Calculated properties

Formula; Space group; System; Functional; Remark; Result; observed
Cs4NiPdSbP3; Amm2; -; r2SCAN meta-GGA; -; r2SCAN high-frequency relative permittivity 7.12; -
rhombohedral Bi2ZnK4; #166; temperature: 600, bands: hse06, carriers: holes, doping: 19; AMSET without the carriers' screening of phonons (r2SCAN's bands fitted to HSE06's, with spin-orbit coupling); -; "μ_p at 600 K from AMSET 3 cm2/V·s; AMSET hole mobility along the second-best axis at 600 K 4 cm2/V·s; relative contribution of polar optical phonons to hole scattering in the pure crystal at 600 K 97 %; polar optical phonon scattering rate of holes in the pure crystal at 600 K 370.7 per ps; AMSET-calculated mobility at 600 K for a hole concentration of 10¹⁹ cm⁻³ 3 cm2/V·s; p-type conductivity at p = 10¹⁹ cm⁻³ and 600 K (AMSET) 4 S/cm"; -
CaTi2SnO6; R3; -; G0W0 with the Bethe-Salpeter equation (from r2SCAN); -; "lowest G₀W₀-BSE excitation energy at Q = 0 2.77 eV; calculated E_b of the optical-gap exciton 0.33 eV"; -
orthorhombic SnSr3I2; #71; -; r2SCAN+rVV10; -; K_0 23 GPa; -
ZnAl2SnN4; I-4; (123) surface; r2SCAN meta-GGA; may be polar; specific surface energy 2.49 J/m^2; -
hexagonal AlOF; #187; -; r2SCAN meta-GGA; -; calculated bandgap 5.30 eV; -
rhombohedral Pd3Sb2Te2; #166; -; rev-vdW-DF2; -; magnetic moment 0.00 μB per atom; -
6H-SiC(21-30); #186; -; r2SCAN meta-GGA; -; specific surface energy 3.30 J/m^2; SiC (hexagonal, P63mc): mean surface energy = 3 J/m²
orthorhombic LaSr2O3; #71; -; r2SCAN meta-GGA; -; "ρ 5.88 g/cc; E_compound − E_competing phases 78 meV/atom; atomization energy per atom 5.62 eV/atom; N(E_F) 0.26 per eV per atom"; -
monoclinic Ba2LiNaB2S6; #14; temperature: 300; Boltzmann equation in r2SCAN; -; "orientation-averaged phonon thermal conductivity at 300 K from r²SCAN Boltzmann transport calculations 0.75 W/mK; κ_lat along the lowest-conductivity axis (T = 300 K, BTE, r²SCAN) 0.58 W/mK; κ_L anisotropy (max/min) at 300 K from the r²SCAN phonon BTE 1.48; mode-averaged phonon linewidth normalized by frequency at 300 K with the r2SCAN meta-GGA 4.7 %; off-diagonal share of κ_lat at 300 K with the r2SCAN meta-GGA 29 %"; -
tetragonal MoZr2N2(001); #139; -; DFT (PBEsol); -; work function φ 3.11 eV; -
rhombohedral SnS2; #166; -; HSE06, on the structure from r2SCAN+rVV10, of the electrons alone, at long wavelengths; -; "birefringence at the HSE06 level 0.491; HSE06 refractive index 2.536"; "SnS2 (CdI2 type, P-3m1): size of the birefringence = 0.69 (single crystal, at 690 nm); SnS2 (P-3m1): refractive index = 2.16 (at 589 nm, least principal value)"
tetragonal Bi6NiLa2; #115; -; DFT (PBEsol); -; E_form -0.48 eV/atom; -
triclinic AlInCu2SeS3; #1; -; r2SCAN meta-GGA; -; magnetic moment 0.00 μB per atom; -
orthorhombic Al4Ir; #65; -; r2SCAN meta-GGA; -; "net transport spin polarization along the majority-spin direction 0.00 %; smallest principal plasma frequency 2.79 eV; ħω_p (largest principal component) 5.97 eV; ρλ figure of merit 19.8 10⁻¹⁶ Ω m²; ρ_0λ along the optimal transport axis 12.6 10⁻¹⁶ Ω m²; ρλ along the worst axis 40.6 10⁻¹⁶ Ω m²"; -
orthorhombic MgNaRbBr3Cl; #26; -; r2SCAN meta-GGA; -; r2SCAN high-frequency relative permittivity 2.83; -
cubic Al6Ba4O12Te; #217; temperature: 300; Boltzmann equation in PET-MAD, on a structure that the potential relaxed and DFT didn't; -; "wave-like tunneling fraction of κ_L at 300 K from the Boltzmann transport equation with a machine learning potential 13.00 %; proportion of heat-carrying phonon scattering due to 4-phonon interactions at 300 K (Peierls-Boltzmann equation, machine-learning force field) 5.0 %; phonon mean free path at 50% cumulative lattice thermal conductivity at 300 K (BTE, machine-learning potential) 11.1 nm; MLIP lattice thermal conductivity in the a direction at 300 K from the phonon BTE 3.41 W/mK; b-axis lattice thermal conductivity at 300 K (machine-learned interatomic potential, phonon BTE) 3.41 W/mK; lattice thermal conductivity κ_L in the c direction at 300 K from the phonon BTE with a machine learning interatomic potential 3.41 W/mK"; -
orthorhombic Zn2HgTe3; #36; -; HSE06 hybrid DFT; -; "calculated direct band gap 1.37 eV; ρ 6.39 g/cc; E_compound − E_competing phases 9 meV/atom"; -
orthorhombic RuW2B6; #63; -; r2SCAN meta-GGA; -; "ρ 10.60 g/cc; E_compound − E_competing phases 9 meV/atom; atomization energy per atom 6.95 eV/atom; N(E_F) 0.21 per eV per atom"; -
rhombohedral W3Ti4Hf; #166; -; r2SCAN meta-GGA; -; "ρ 11.27 g/cc; atomization energy per atom 6.09 eV/atom; N(E_F) 1.219 per eV per atom"; -
hexagonal CaGeSi; #187; -; r2SCAN meta-GGA; -; atomic volume 21.8 A^3/atom; -
orthorhombic Ga2Se5(100); #58; -; r2SCAN meta-GGA; perhaps lowered by a distortion; specific surface energy 0.20 J/m^2; -
orthorhombic AlB2N3; #44; -; HSE06 hybrid DFT; -; calculated bandgap 4.37 eV; -
trigonal Al2ZnSe3; #156; -; r2SCAN with independent particles and HSE06's gap; -; "polarization anisotropy of the absorption onset 0.39 eV; IPA optical dielectric constant 6.68; theoretical maximum solar cell efficiency for a film 500 nm thick 10.8 %; α(589 nm) 0.00 per μm"; -